Simulation summary

LAK on r2SCAN geometries run on crystalline GaAs (F-43m) containing 6.25 Hg_Ga impurities per hundred Ga sites (1.4×10²¹ cm⁻³), without spin-orbit coupling, periodic arrangement of neutral dopant atoms, undoped bulk r2SCAN cell dimensions (remark: not checked against measurements) finished: Fermi level below the valence band edge (undoped host with as many holes in jellium) = 0.340 eV
DFT-r2SCAN run on InAlP₂ (space group P-4m2) in which Cd replaces 6.25% of the Al atoms (6.8×10²⁰ cm⁻³), ordered alloy, neutral dopants in a periodic supercell, undoped r2SCAN lattice parameters, without SOC (remark: not checked against measurements) finished: Fermi level below the valence band edge (undoped host with as many holes in rigid bands) = 0.213 eV, density of states at the Fermi level (undoped host with as many holes in rigid bands) = 6.8e+21 per eV per cm³
TASK on r2SCAN geometries run on InP (F-43m) with Ca on 1.56% of the In sites (3.1×10²⁰ cm⁻³), periodic array of neutral dopants, at the undoped r2SCAN+rVV10 lattice, no spin-orbit coupling (remark: not checked against measurements) finished: Fermi level below the valence band edge (undoped host with as many holes in rigid bands) = 0.116 eV, density of states at the Fermi level (undoped host with as many holes in rigid bands) = 4e+21 per eV per cm³
LAK on r2SCAN geometries run on heavily doped GaSb (F-43m) with 3.12% substitution of Ga by Be ([Be] = 5.5×10²⁰ cm⁻³), ordered doping with neutral centers, lattice parameters constrained to undoped r2SCAN+rVV10 values, excluding spin-orbit coupling (remark: not checked against measurements) finished: Fermi level below the valence band edge (undoped host with as many holes in rigid bands) = 0.255 eV, density of states at the Fermi level (undoped host with as many holes in rigid bands) = 3.4e+21 per eV per cm³
LAK on r2SCAN geometries run on Si₃Ge (space group P-4m2) in which Tl replaces 6.25% of the Ge atoms (7.5×10²⁰ cm⁻³), ordered alloy, neutral dopants in a periodic supercell, undoped r2SCAN lattice parameters, without SOC (remark: not checked against measurements) finished: Fermi level below the valence band edge (undoped host with as many holes in jellium) = 0.278 eV
LAK on r2SCAN geometries run on Si3Ge (P-4m2) with Ga on 0.521% of the Si sites (1.9×10²⁰ cm⁻³), ordered alloy, periodic array of neutral dopants, site beside 2 Si and 2 Ge, at the undoped r2SCAN lattice, site symmetry mm2, no spin-orbit coupling (remark: not checked against measurements; another form is close in energy, and other methods may prefer it) finished: Fermi level below the valence band edge = 0.100 eV, Fermi level below the conduction band edge = 0.990 eV
DFT-r2SCAN run on AlSb (F-43m) with Be on 1.56% of the Al sites (2.7×10²⁰ cm⁻³), periodic array of neutral dopants, at the undoped r2SCAN+rVV10 lattice, no spin-orbit coupling (remark: not checked against measurements) finished: Fermi level below the valence band edge = 0.110 eV, Fermi level below the conduction band edge = 1.564 eV
DFT-r2SCAN run on ZnSe (F-43m) with Na on 6.25% of the Zn sites (1.4×10²¹ cm⁻³), periodic array of neutral dopants, at the undoped r2SCAN lattice, no spin-orbit coupling (remark: not checked against measurements) finished: Fermi level below the valence band edge (undoped host with as many holes in jellium) = 0.223 eV
TASK on r2SCAN geometries run on crystalline ZnTe (F-43m) containing 6.25 Na_Zn impurities per hundred Zn sites (1.1×10²¹ cm⁻³), ordered doping with neutral centers, lattice parameters constrained to undoped r2SCAN+rVV10 values, excluding spin-orbit coupling (remark: not checked against measurements) finished: Fermi level below the valence band edge = 0.217 eV, Fermi level below the conduction band edge = 2.877 eV
TASK on r2SCAN geometries run on InAlP₂ (P-4m2) containing 1.4×10²¹ Cd atoms/cm³ in place of 12.5% of the In atoms, ordered alloy, neutral dopants in a periodic supercell, undoped r2SCAN lattice parameters, without SOC (remark: not checked against measurements) finished: Fermi level below the valence band edge (undoped host with as many holes in jellium) = 0.303 eV